First-principles data

With HSE06 on r2SCAN geometries, we obtain for an In atom (bonded to 5 O and 1 H; to 6 O without the defect; 2.17 Å from the defect) at an O vacancy holding two H (charge 0; as two H on metals; the missing O was bonded to 2 In and 2 Zn; nearest metals Zn at 1.9 Å, In at 2.1 Å, In at 2.2 Å, Zn at 3.0 Å and Zn at 3.3 Å) in amorphous In-Zn oxide (In:Zn = 1:2) (remark: such values missed their lab check, which had only other elements; a learned potential made the glass) a ¹¹⁵In quadrupolar coupling constant C_Q of 126 MHz.

Calculations on Rh<sub>5</sub>Ti<sub>3</sub> in Pbam, No. 55 (structure optimized with r2SCAN, axes chosen so that b > a > c) with r2SCAN + SOC + Boltzmann transport with a constant mean free path (remark: the same calculation in r2SCAN missed its lab check) yield a Hall carrier density at 295 K from the absolute value of the average Hall coefficient of 1.91 ×10²² cm⁻³ and a Hall mobility μ<sub>H</sub> at 295 K per nanometer of mean free path of 1.72 cm² V⁻¹ s⁻¹.

Calculations on the gas-phase reaction e + W(CO)<sub>4</sub>(NH<sub>3</sub>) → CO⁺ + W(CO)<sub>3</sub>(NH<sub>3</sub>) + 2e with r2SCAN-D4//ωB97X-D3(BJ) (remark: not checked against measurements) yield a thermodynamic threshold (T = 0 K) of 15.89 eV.

With r2SCAN+rVV10, we obtain for tetragonal (P42/nmc) HfO2 with Be on 9.38% of the cation sites and compensating vacancies on 4.69% of the O sites (stress-free, one quasi-random Hf29Be3O61 cell) (remark: not checked against measurements; the tetragonal cell is distorted, and is tetragonal only on average) a mean optical dielectric constant of 4.47.